| crystal | space group | theory | result |
|---|---|---|---|
| La₂MnScSe₅ | Cmc2₁ | r²SCAN | mean Bader charge (La) 1.78 e; mean Bader charge (Mn) 1.03 e; mean Bader charge (Sc) 1.72 e; mean Bader charge (Se) -1.26 e |
| Sc5TiRh6 | Cmmm | r²SCAN | resistivity times mean free path along worst axis 16.0 ×10⁻¹⁶ Ω m² |
| CaYAgTeSe2 | Cmcm | r2SCAN+rVV10 | distance to the next valence band 0.10 eV |
| CrFe2CoP2 | Pmc21 | r²SCAN | quadrupole coupling size (Co) 22.6 MHz; highest NQR line (Co) 4.51 MHz |
| Rb₂NaUCl₆ | P2₁/c | r2SCAN+U | net moment 0.30 μB per atom |
| YAu2Sb | R3m | r²SCAN | unscreened plasma energy of free electrons 2.42 eV; least unscreened plasma energy over polarisations 2.10 eV; lowest plasmon 11.96 eV; sunlight absorbed by an opaque piece 46 %; daylight through a 10 nm film 21 %; width of hyperbolic range 0.00 eV |
| NiRhPt₂ | I4/mmm | r2SCAN with spin–orbit coupling | magnetic anisotropy constant 5.81 MJ/m³; magnetic anisotropy energy 1.0 meV per magnetic atom; magnetic anisotropy field 28 T; magnetic hardness parameter 5.10; bound on the energy product 56 kJ/m³; spin magnetisation 0.53 T |
| ZrFePt₆ | P4/mmm | r²SCAN | states at the Fermi level 0.49 per eV per atom |